{"compound": "CdSiN₂", "space_group": "#122", "method": "PET-OMat-S (machine-learned potential)", "average lattice thermal conductivity at 300 K [W m⁻¹ K⁻¹]": 20.54, "basal-plane (⊥ c) lattice thermal conductivity at T = 300 K [W m⁻¹ K⁻¹]": 20.90, "c-axis lattice thermal conductivity at 300 K [W m⁻¹ K⁻¹]": 19.83, "isotopically pure lattice thermal conductivity κ_pure at 300 K, averaged over x, y and z [W m⁻¹ K⁻¹]": 21.57}
{"compound": "Au₂Ag₂SnSb", "space_group": "#160", "method": "DFT (LDA)", "average volume per atom [Å^3/atom]": 22}
{"compound": "Au₂Pd", "space_group": "#139", "method": "DFT-PBEsol", "density ρ [g/cm³]": 17.03, "average distance from each atom to its closest neighbor [Å]": 2.775, "a [Å]": 3.370, "⟨d⟩ from the Pd site to its 10 NNs [Å]": 2.795}
{"compound": "YHI₂", "space_group": "#194", "method": "rVV10", "density ρ [g/cm³]": 5.308, "average distance from each atom to its closest neighbor [Å]": 2.737, "a [Å]": 4.013, "unit-cell parameter c [Å]": 15.42, "⟨d⟩ from the Y site to its 3 NNs [Å]": 2.317}